In-Ga-Zn oxide (amorphous, 3:2:1 metal atomic ratio), Ga atom (bonded to 4 O; to 6 O without the defect; 2.57 Å from the defect) at an O vacancy holding one H (charge +1; as H on metal; the missing O was bonded to 1 In, 2 Ga and 1 Zn; nearest metals Ga at 1.9 Å, In at 2.4 Å, Zn at 2.5 Å, Ga at 2.6 Å and Ga at 3.5 Å) / DFT-r2SCAN (remark: such values missed their lab check; a learned potential made the glass) / gallium-71 quadrupolar coupling C_Q -19.9 MHz / quadrupolar asymmetry 0.45
amorphous In-Ga-Zn oxide (In:Ga:Zn = 1:3:6), Ga atom (bonded to 4 O; 3.44 Å from the defect) at an O vacancy (charge 0; the missing O was bonded to 1 Ga and 3 Zn; nearest metals Ga at 1.6 Å, Zn at 1.6 Å, Zn at 2.1 Å, Zn at 2.4 Å and Ga at 3.4 Å) / LAK on r2SCAN geometries (remark: such values missed their lab check; a learned potential made the glass) / gallium-71 quadrupolar coupling C_Q 8.7 MHz
amorphous In-Ga-O with In:Ga = 1:5, Ga atom (bonded to 4 O; to 5 O without the defect; 2.24 Å from the defect) at an O vacancy holding one H (charge -1; as H on metal; the missing O was bonded to 1 In and 2 Ga; nearest metals Ga at 1.6 Å, In at 1.7 Å, Ga at 2.2 Å, Ga at 3.3 Å and In at 3.4 Å) / LAK on r2SCAN geometries (remark: such values missed their lab check; a learned potential made the glass; metals trap two of the electrons, and in HSE06 such forms are almost never as stable as charge +1; includes a lasting rearrangement of the glass) / gallium-71 quadrupolar coupling C_Q 25.1 MHz
In-Ga-Zn oxide (amorphous, 1:4:1 metal atomic ratio), Ga atom (bonded to 5 O; 3.86 Å from the defect) at interstitial H (charge +1; as a hydroxyl; nearest metals Zn at 2.4 Å, Ga at 2.6 Å, In at 2.7 Å, Ga at 2.9 Å and Ga at 3.3 Å) / HSE06 on r2SCAN geometries (remark: such values missed their lab check; a learned potential made the glass) / gallium-71 quadrupolar coupling C_Q -27.0 MHz
In-Ga-Zn oxide (amorphous, 2:1:3 metal atomic ratio), Ga atom (bonded to 4 O; to 5 O without the defect; 2.24 Å from the defect) at an O vacancy (charge +2; the missing O was bonded to 1 Ga and 3 Zn; nearest metals Zn at 2.2 Å, Ga at 2.2 Å, Zn at 2.2 Å, Zn at 2.6 Å and Ga at 3.2 Å) / HSE06 on r2SCAN geometries (remark: such values missed their lab check; a learned potential made the glass; includes a lasting rearrangement of the glass) / gallium-71 quadrupolar coupling C_Q 9.4 MHz
In-Ga-Zn oxide (amorphous, 2:1:1 metal atomic ratio), Ga atom (bonded to 4 O; 3.84 Å from the defect) at an O vacancy (charge +2; the missing O was bonded to 1 In, 2 Ga and 1 Zn; nearest metals In at 1.9 Å, Ga at 2.2 Å, Zn at 2.2 Å, Ga at 2.3 Å and Zn at 2.9 Å) / HSE06 on r2SCAN geometries (remark: such values missed their lab check; a learned potential made the glass) / gallium-71 quadrupolar coupling C_Q 23.4 MHz
In-Ga-Zn oxide (amorphous, 2:3:1 metal atomic ratio), Ga atom (bonded to 4 O; to 5 O without the defect; 3.16 Å from the defect) at an O vacancy with one H 2.9 Å away (charge -1; as H on metal; the missing O was bonded to 2 In and 2 Ga; the metals nearest to the vacant site are Zn at 0.9 Å, In at 2.2 Å, In at 2.4 Å, Ga at 2.6 Å and Zn at 3.4 Å) / LAK on r2SCAN geometries (remark: such values missed their lab check; a learned potential made the glass; metals trap two of the electrons, and in HSE06 such forms are almost never as stable as charge +1; the sign means little, as η is near 1) / gallium-71 quadrupolar coupling C_Q -10.6 MHz
amorphous Ga-Zn oxide (Ga:Zn = 2:1), Ga atom (neighbours O at 1.80, 1.84, 1.87 and 1.88 Å; nearest metal Ga at 2.93 Å; 2.28 Å from the defect) at interstitial H (charge +1; as a hydroxyl; nearest metals Ga at 2.3 Å, Ga at 2.4 Å, Ga at 2.6 Å, Ga at 3.3 Å and Ga at 3.3 Å) / DFT-r2SCAN (remark: such values missed their lab check; a learned potential made the glass) / gallium-71 quadrupolar coupling C_Q -16.9 MHz / quadrupolar asymmetry 0.83
amorphous In-Ga-O with In:Ga = 1:2, Ga atom (bonded to 4 O; 3.02 Å from the defect) at interstitial H (charge +1; as a hydroxyl; nearest metals Ga at 2.3 Å, Ga at 2.4 Å, In at 2.8 Å, Ga at 3.0 Å and Ga at 3.0 Å) / HSE06 on r2SCAN geometries (remark: such values missed their lab check; a learned potential made the glass) / gallium-71 quadrupolar coupling C_Q -11.2 MHz
amorphous In-Ga-O with In:Ga = 1:1, Ga atom (bonded to 4 O at 1.80 to 1.91 Å), pristine, quenched model 8 / HSE06 on r2SCAN geometries (remark: such values missed their lab check; a learned potential made the glass; the sign means little, as η is near 1) / gallium-71 quadrupolar coupling C_Q -16.9 MHz
amorphous Ga-Zn-O with Ga:Zn = 5:1, Ga atom (bonded to 4 O; 3.91 Å from the defect) at an O vacancy (charge +2; the missing O was bonded to 3 Ga; nearest metals Ga at 1.9 Å, Ga at 2.8 Å, Ga at 2.9 Å, Ga at 3.1 Å and Ga at 3.6 Å) / HSE06 on r2SCAN geometries (remark: such values missed their lab check; a learned potential made the glass; includes a lasting rearrangement of the glass) / gallium-71 quadrupolar coupling C_Q 19.1 MHz
amorphous In-Ga-O with In:Ga = 3:1, Ga atom (bonded to 4 O at 1.82 to 1.89 Å), pristine, quenched model 7 / DFT-r2SCAN (remark: such values missed their lab check; a learned potential made the glass; the sign means little, as η is near 1) / gallium-71 quadrupolar coupling C_Q -12.7 MHz / quadrupolar asymmetry 0.97
glassy Ga2O3, Ga atom (bonded to 5 O at 1.89 to 1.99 Å), pristine, quenched model 7 / HSE06 on r2SCAN geometries (remark: such values missed their lab check; a learned potential made the glass) / gallium-71 quadrupolar coupling C_Q 20.5 MHz
amorphous Ga-Zn-O with Ga:Zn = 1:1, Ga atom (with a share of the trapped electrons; neighbours O at 1.86, 1.87 and 1.89 Å; H at 1.53 Å; nearest metal Zn at 2.90 Å; 1.53 Å from the defect) at an O vacancy with one H 3.9 Å away (charge -1; as H on metal; the missing O was bonded to 3 Ga; the metals nearest to the vacant site are Ga at 1.3 Å, Ga at 1.5 Å, Zn at 1.8 Å, Zn at 3.2 Å and Zn at 3.3 Å) / HSE06 on r2SCAN geometries (remark: such values missed their lab check; a learned potential made the glass; metals trap two of the electrons) / gallium-71 quadrupolar coupling C_Q -27.6 MHz / quadrupolar asymmetry 0.37
In-Ga-Zn oxide (amorphous, 1:2:1 metal atomic ratio), Ga atom (bonded to 4 O; to 5 O without the defect; 3.20 Å from the defect) at interstitial H (charge -1; as a hydroxyl; nearest metals In at 2.6 Å, In at 2.6 Å, Ga at 2.7 Å, Ga at 2.8 Å and Ga at 3.0 Å) / HSE06 on r2SCAN geometries (remark: such values missed their lab check; a learned potential made the glass; metals trap two of the electrons, and in HSE06 such forms are almost never as stable as charge +1; includes a lasting rearrangement of the glass) / gallium-71 quadrupolar coupling C_Q 10.2 MHz
amorphous In-Ga-O with In:Ga = 2:1, Ga atom (bonded to 5 O; 2.40 Å from the defect) at interstitial H (charge -1; as a hydroxyl; nearest metals Ga at 2.4 Å, In at 2.6 Å, Ga at 2.8 Å, In at 3.0 Å and In at 3.1 Å) / HSE06 on r2SCAN geometries (remark: such values missed their lab check; a learned potential made the glass; metals trap two of the electrons, and in HSE06 such forms are almost never as stable as charge +1) / gallium-71 quadrupolar coupling C_Q -15.6 MHz